Calculated properties

NbCr3C4(100) surface (C2/m), film thickness 4.8 Å by PBE → work function φ 3.80 eV
Cd3ZnS2Se2(010) surface (Cm), film thickness 8.3 Å by PET-OMAD-S (machine-learned potential) → surface energy per unit area 0.33 J m-2
3R-copper indium oxide(10-10) surface, film thickness 4.8 Å by PET-OMAD-S (machine-learned potential) → surface energy per unit area 1.45 J m-2
WSiC2 (P63mc), neutral Si-on-C antisite (next to 1 Si and 3 W), 32-atom cell, from the pure elements by PBEsol → ΔEf 0.95 eV